Simulation summary

| formula | system | method | remark | log10 of the desorption rate constant in s⁻¹ (200 °C) | log10 of the desorption rate constant in s⁻¹ (300 °C) | log10 of the desorption rate constant in s⁻¹ (400 °C) |
|---|---|---|---|---|---|---|
| adsorbed Al(C<sub>2</sub>H<sub>5</sub>)<sub>2</sub>(acac) on NiAl(100) with Al termination | acac: acetylacetonate | detailed balance with unit sticking on rev-vdW-DF2 | this method missed its lab check on binding energies | -13.7 | -7.8 | -3.6 |